Al3B3N3P2As (#1) / PET-OMat-S (machine-learned potential) / formation energy per atom: -0.42 eV/atom
Sc3RhGaAl2SnGe (#46) / vdW-DF2 (remark: doubtful: it includes the strain energy of another functional's geometry) / ΔE relative to the Pm configuration: 1.470 meV per atom
Nb5B6 (Cmmm), +1% uniaxial strain along [010] / r2SCAN / maximum distance from B to its first-shell neighbors: 1.880 Å / average lateral strain: -0.208 %
Ga5N2P2As (#44), -1% uniaxial deformation along [010] / PBEsol (remark: doubtful) / direction-averaged hole mass m_h (harmonic mean): 0.149 m_0
SrNb6O16 (#38) / MACE-MPA-0 (machine-learned potential) / mean atomic volume: 13.5 Å³ per atom
CH4N2O (#62) / PBE0 / theoretical band-gap energy: 7.64 eV
InZnVF6 (P312), spins alternating (10-10) planes / PBEsol / highest spin moment of any atom: 1.512 μB / energy relative to the ferromagnetically initialized configuration: 10.78 meV per V atom
InAl2B2As5 (#1), P1 atomic arrangement with 63% mixed pairs / MN15 (remark: doubtful: it includes the strain energy of another functional's geometry) / E_rel (reference: Cm ordering, 37% unlike pairs): -20.11 meV per atom
ordered Mg0.8Zn0.2S (#160), at the lattice parameters of Mg4ZnSe5 / PBEsol / elastic stiffness coefficient c33: 69.97 GPa / elastic stiffness coefficient c44: 18.57 GPa / Poisson's ratio ν_H in the Hill approximation: 0.220 / polycrystalline longitudinal sound velocity: 5.288 km/s / polycrystalline shear wave velocity: 3.169 km/s / θ_D^el: 355.2 K
LiNbO3-type ZnTiO3 (R3c) / PBEsol / formation energy per atom: -2.46 eV/atom [experiment: ZnTiO3 (R-3): formation enthalpy -309.1 kcal/mol, or -2.681 eV/atom (298 K)]
HgBe3S3Se (Pmm2) / PBEsol / direction-averaged hole mass m_h (harmonic mean): 0.443 m_0 / Hill shear modulus: 42.90 GPa / Hill-averaged Young's modulus: 109.6 GPa / Poisson's ratio ν_H in the Hill approximation: 0.277 / polycrystalline longitudinal sound velocity: 5.358 km/s
ordered Ba0.5Sr0.5ZrAs2O8 (#12), +1.2% [010]/[001] shear strain / HSE06 / theoretical band-gap energy: 5.52 eV